First-principles data

r²SCAN run on Ti3Cu4 in I4/mmm finished: percent change in lattice parameter a per 1% change in volume = 0.34, linear strain along c (%) per 1% increase in volume = 0.33
r²SCAN run on Ba5SrO6 in C2/m, No. 12 finished: percent change in lattice parameter a per 1% change in volume = 0.33, percentage b-axis strain at 1% volumetric strain = 0.34, linear strain along c (%) per 1% increase in volume = 0.33
r²SCAN run on BiAl2S4 in P4/nnc, No. 126 finished: percent change in lattice parameter a per 1% change in volume = 0.42, linear strain along c (%) per 1% increase in volume = 0.16
r²SCAN run on LaCu2 in P6/mmm, No. 191 finished: percent change in lattice parameter a per 1% change in volume = 0.18, linear strain along c (%) per 1% increase in volume = 0.64
r²SCAN run on CaAl2O4 in P21/m finished: percent change in lattice parameter a per 1% change in volume = 0.27, percentage b-axis strain at 1% volumetric strain = 0.36, linear strain along c (%) per 1% increase in volume = 0.36
r2SCAN+U run on perovskite NdMnO3 finished: percent change in lattice parameter a per 1% change in volume = 0.66, percentage b-axis strain at 1% volumetric strain = 0.09, linear strain along c (%) per 1% increase in volume = 0.24
r2SCAN+rVV10 run on Ba2P2S6 in P2_1/c, No. 14 finished: percent change in lattice parameter a per 1% change in volume = 0.22, percentage b-axis strain at 1% volumetric strain = 0.75, linear strain along c (%) per 1% increase in volume = 0.06
r²SCAN run on In2W3O12 in Pbcn, No. 60 finished: percent change in lattice parameter a per 1% change in volume = 0.59, percentage b-axis strain at 1% volumetric strain = 0.16, linear strain along c (%) per 1% increase in volume = 0.25
r2SCAN+rVV10 run on Si2Se in Cmcm, No. 63 finished: percent change in lattice parameter a per 1% change in volume = 0.17, percentage b-axis strain at 1% volumetric strain = 0.75, linear strain along c (%) per 1% increase in volume = 0.08
r²SCAN run on Ba2Bi2O5 in P21/c finished: percent change in lattice parameter a per 1% change in volume = 0.39, percentage b-axis strain at 1% volumetric strain = -0.02, linear strain along c (%) per 1% increase in volume = 0.63
r2SCAN+rVV10 run on ordered GaSb0.75As0.25 in I-42m, No. 121 finished: percent change in lattice parameter a per 1% change in volume = 0.34, linear strain along c (%) per 1% increase in volume = 0.33
r²SCAN run on YNiB4 in I4/mmm, No. 139 finished: percent change in lattice parameter a per 1% change in volume = 0.35, linear strain along c (%) per 1% increase in volume = 0.30
r²SCAN run on Ca3Sn2O7 in Cmc2_1, No. 36 finished: percent change in lattice parameter a per 1% change in volume = 0.32, percentage b-axis strain at 1% volumetric strain = 0.37, linear strain along c (%) per 1% increase in volume = 0.31
r²SCAN run on InS in I4/mmm, No. 139 finished: percent change in lattice parameter a per 1% change in volume = 0.37, linear strain along c (%) per 1% increase in volume = 0.26
r²SCAN run on Ca3WO6 in P2_1/c, No. 14 finished: percent change in lattice parameter a per 1% change in volume = 0.33, percentage b-axis strain at 1% volumetric strain = 0.27, linear strain along c (%) per 1% increase in volume = 0.40
r²SCAN run on Co5GaAl4 in P4/mmm finished: percent change in lattice parameter a per 1% change in volume = 0.35, linear strain along c (%) per 1% increase in volume = 0.29
r²SCAN run on GdOs2CP in Cmcm, No. 63 finished: percent change in lattice parameter a per 1% change in volume = 0.47, percentage b-axis strain at 1% volumetric strain = 0.23, linear strain along c (%) per 1% increase in volume = 0.29
r2SCAN+rVV10 run on K4BaV2S8 in Ibam, No. 72 finished: percent change in lattice parameter a per 1% change in volume = 0.32, percentage b-axis strain at 1% volumetric strain = 0.42, linear strain along c (%) per 1% increase in volume = 0.27
r²SCAN run on NaErSe2 in R-3m, No. 166 finished: percent change in lattice parameter a per 1% change in volume = 0.26, linear strain along c (%) per 1% increase in volume = 0.49
r²SCAN run on pseudobrookite-type Al2TiO5 finished: percent change in lattice parameter a per 1% change in volume = 0.20, percentage b-axis strain at 1% volumetric strain = 0.38, linear strain along c (%) per 1% increase in volume = 0.43
r²SCAN run on BaZn2Si2O7 in Cmcm, No. 63 finished: percent change in lattice parameter a per 1% change in volume = 0.08, percentage b-axis strain at 1% volumetric strain = 0.82, linear strain along c (%) per 1% increase in volume = 0.10
r²SCAN run on ordered W0.5Mo0.5O3 in Amm2, No. 38 finished: percent change in lattice parameter a per 1% change in volume = 0.12, percentage b-axis strain at 1% volumetric strain = 0.42, linear strain along c (%) per 1% increase in volume = 0.46
r²SCAN run on ZrPtAl in P-62m, No. 189 finished: percent change in lattice parameter a per 1% change in volume = 0.40, linear strain along c (%) per 1% increase in volume = 0.20
r²SCAN run on ScSe2 in C2/m, No. 12 finished: percent change in lattice parameter a per 1% change in volume = 0.57, percentage b-axis strain at 1% volumetric strain = 0.28, linear strain along c (%) per 1% increase in volume = 0.20